At the ωB97M-V//r2SCAN+rVV10 level, HfCl4 adsorbed on F-terminated Si(111), with one F on each top Si atom (coverage 0.87 per nm², reacted: split into HfFCl3 (with F from the surface, on F) and Cl (on Si), 1 Hf-Cl bond opened) (remark: not checked against measurements; an idealized termination; other products may be lower) shows a reactive adsorption energy from the gas (negative if exothermic) of -0.60 eV.
At the r2SCAN meta-GGA level, a nearest-neighbor O(i)–V(Ge) pair in Ge (ground-state configuration in each charge state) shows a lowest principal value of the elastic dipole (positive if it expands the crystal) (charge -2, Fermi level at the valence band top) of -13.2 eV, a middle principal value of the elastic dipole (positive if it expands the crystal) (charge -2, Fermi level at the valence band top) of 0.4 eV and a highest principal value of the elastic dipole (positive if it expands the crystal) (charge -2, Fermi level at the valence band top) of 2.3 eV.
According to r2SCAN meta-GGA, a Zn atom (bonded to 4 O; 3.91 Å from the defect) at an O vacancy (charge 0; the missing O was bonded to 2 In and 1 Ga; nearest metals In at 1.7 Å, In at 1.8 Å, Ga at 2.2 Å, Ga at 2.9 Å and In at 3.4 Å) in low-density amorphous InGaZnO4 (5.24 g/cm³) (remark: not checked against measurements; a learned potential made the glass; with the core hole its sign may differ) has an initial-state Zn 1s binding-energy shift (relative to its element's mean in the defect-free film) of -0.45 eV and an initial-state Zn 1s binding-energy shift (relative to the same atom without the defect) of -0.45 eV.
According to HSE06 hybrid DFT, Sc3Cu4Ge4 (Immm, orthorhombic) (r²SCAN geometry, a < b < c setting) has a ballistic conductance per area (across the (001) plane) of 0.180 ×10¹⁵ S/m², a ballistic conductance per area (across the (100) plane) of 0.293 ×10¹⁵ S/m², a ballistic conductance per area (across the (010) plane) of 0.244 ×10¹⁵ S/m², a ballistic conductance per area (across the (110) plane) of 0.295 ×10¹⁵ S/m², a ballistic conductance per area (across the (101) plane) of 0.288 ×10¹⁵ S/m² and a ballistic conductance per area (across the (011) plane) of 0.242 ×10¹⁵ S/m².